First-principles data

cyclo[CH2CHCHCH2CHCHCHCH] adsorbed on Rh(100) by optB88-vdW//rev-vdW-DF2 (remark: the same calculation in rev-vdW-DF2 missed its lab check on binding energies) -> harmonic Gibbs free energy of adsorption at 10 Pa and 200 °C -2.16 eV, harmonic Gibbs free energy of adsorption at 10 Pa and 300 °C -1.86 eV, harmonic Gibbs free energy of adsorption at 10 Pa and 400 °C -1.56 eV